Computed values

compound  space group  functional  result
Mg8Pd2Al  C2/m, monoclinic  r2SCAN  worst-axis ρ0λ 17.3 ×10⁻¹⁶ Ω m²
Hf3Co2  C2/m, monoclinic  r2SCAN  worst-axis ρ0λ 34.8 ×10⁻¹⁶ Ω m²; transport spin polarization Pt 8 %
BaCuMnTe3  Cmcm, orthorhombic  r2SCAN+rVV10  worst-axis ρ0λ 51.9 ×10⁻¹⁶ Ω m²; transport spin polarization Pt 79 %
Ni12GeSi3  P4/mmm, tetragonal  r2SCAN  worst-axis ρ0λ 29.0 ×10⁻¹⁶ Ω m²
Zr3Ir2CuAl3  P-62m, hexagonal  r2SCAN  worst-axis ρ0λ 73.4 ×10⁻¹⁶ Ω m²
Ti8MoGa2  Immm, orthorhombic  r2SCAN  worst-axis ρ0λ 86.4 ×10⁻¹⁶ Ω m²
Y2InAs  R-3m, rhombohedral  r2SCAN+rVV10  worst-axis ρ0λ 31.0 ×10⁻¹⁶ Ω m²
Sr3CaAl8  R3m  r2SCAN  worst-axis ρ0λ 16.9 ×10⁻¹⁶ Ω m²
Ti5TaIr2  P-4m2  r2SCAN  worst-axis ρ0λ 21.3 ×10⁻¹⁶ Ω m²
Sr5Al6  P-6m2, hexagonal  r2SCAN  worst-axis ρ0λ 33.6 ×10⁻¹⁶ Ω m²
Ba2Zn4Sn3Ge  P-4m2, tetragonal  r2SCAN  worst-axis ρ0λ 62.3 ×10⁻¹⁶ Ω m²
TiNb2  C2/m, monoclinic  r2SCAN  worst-axis ρ0λ 13.5 ×10⁻¹⁶ Ω m²
NbAlB4  Immm, orthorhombic  r2SCAN  worst-axis ρ0λ 15.9 ×10⁻¹⁶ Ω m²
Y2Au3Ga5  P-4m2  r2SCAN  worst-axis ρ0λ 21.8 ×10⁻¹⁶ Ω m²
Sc3AgC  Imma, orthorhombic  r2SCAN  worst-axis ρ0λ 34.9 ×10⁻¹⁶ Ω m²
HfNb2Au6  R-3m, rhombohedral  r2SCAN  worst-axis ρ0λ 29.5 ×10⁻¹⁶ Ω m²
Ag2Au5Sb  Cmmm, orthorhombic  r2SCAN  worst-axis ρ0λ 15.9 ×10⁻¹⁶ Ω m²
Ba2CuAl  R3m, rhombohedral  r2SCAN+rVV10  worst-axis ρ0λ 40.8 ×10⁻¹⁶ Ω m²; transport spin polarization Pt 1 %
La3Ga3Ge  Imm2, orthorhombic  r2SCAN  worst-axis ρ0λ 60.4 ×10⁻¹⁶ Ω m²; transport spin polarization Pt 38 %
Nb8W  I4/mmm, tetragonal  r2SCAN  worst-axis ρ0λ 6.11 ×10⁻¹⁶ Ω m²
Mg2AlSi  P21/m, monoclinic  r2SCAN  worst-axis ρ0λ 33.8 ×10⁻¹⁶ Ω m²
MgNi2Pd8  P-1, triclinic  r2SCAN  worst-axis ρ0λ 15.0 ×10⁻¹⁶ Ω m²; transport spin polarization Pt 50 %
Ni2RuCu  P4/mmm, tetragonal  r2SCAN  worst-axis ρ0λ 12.7 ×10⁻¹⁶ Ω m²; transport spin polarization Pt 3 %
MgAg6Ga  P-1, triclinic  r2SCAN  worst-axis ρ0λ 12.5 ×10⁻¹⁶ Ω m²